DFT results

Within ωB97M-V//ωB97X-D3(BJ), the gas-phase dissociation BCl(NMe3)⁺ → B(NMe3)⁺ + Cl (remark: not checked against measurements) is found to have a ΔE of dissociation at 0 K of 3.94 eV.

Within HSE06 ΔSCF on r2SCAN+rVV10 geometries, an N atom (in a molecule with no bond to the surface; bonded to 2 H and C; accepting an H bond from O, donating an H bond to O) of intact adsorbed aniline on (101) face of alpha-cristobalite SiO2 carrying 4.9 hydroxyls per square nanometre as single silanols (coverage 0.61 per nm²) (remark: its lab check passed, but had no case like this) is found to have a BE(N 1s) relative to E_vac of the surface prior to adsorption (single-line experimental calibration) of 405.30 eV.

the gas-phase reaction Hf(NMe2)3(dmae) → Hf(NMe2)3 + dmae (dmae: 2-dimethylaminoethoxo) was studied in a collision-limit estimate on CCSD(T)//PBE0-D3(BJ) (remark: not checked against measurements), where its log10 of the upper limit to the high-pressure-limit rate constant (s⁻¹) at 200 °C equals -40.2, its log10 of the upper limit to the high-pressure-limit rate constant (s⁻¹) at 300 °C equals -29.5 and its log10 of the upper limit to the high-pressure-limit rate constant (s⁻¹) at 400 °C equals -21.9.

Within rev-vdW-DF2//r2SCAN+rVV10, SiMe3(OH) adsorbed on bare anatase TiO2(101) (coverage 0.86 per nm², intact) (remark: not checked against measurements) is found to have an adsorption energy (negative if bound) of -1.15 eV.